First-principles data

With MACE-MPA-0 (machine-learned potential), we obtain for BaCo₂F₆ [P-31m] (+2.4% uniaxial deformation along [11-20]) an energy difference ΔE with respect to the unstrained lattice of 1.371 meV per atom and a stress along the uniaxial loading direction (positive for tension) of 1.113 GPa.
Calculations on Nb₆InBi [Pm-3] with DFT (PBEsol) yield a volume per atom of 18.5 Å³/atom.
With DFT (PBEsol), we obtain for CsKS [P4/nmm] an effective mass of electrons of 0.30 m0.
Calculations on Rh₃Ga [Fmmm] with DFT (PBEsol) yield an electronic density of states near the Fermi level (within about 0.4 eV) of 0.875 states/eV per atom and a frequency of the highest optical mode at Γ in the computed cell of 257.2 cm-1.
With PET-OMAD-S (machine-learned potential), we obtain for Ag3In3TeSe5 [Cm] a volume per atom of 22.4 Å³/atom.
Calculations on CdZnS2 [R3m] with r2SCAN meta-GGA (remark: doubtful) yield a Tr(κL)/3 at 300 K of 7.057 W/(m K), a κph ∥ c at 300 K of 5.534 W/(m K) and a lattice thermal conductivity (κxx + κyy + κzz)/3 at 300 K with one isotope per element of 7.292 W/(m K).
With DFT (PBEsol), we obtain for orthorhombic iron disulfide (+1.5% biaxial strain in (001), no Poisson relaxation) an energy difference ΔE with respect to the unstrained lattice of 7.214 meV per atom and a direction-averaged in-plane stress σip (positive for tension) of 5.938 GPa.
With DFT (PBEsol), we obtain for BaSrHgSb₂ [Cmc2₁] a lowest zone-centre optic mode frequency (negative when imaginary) of 36.09 cm-1.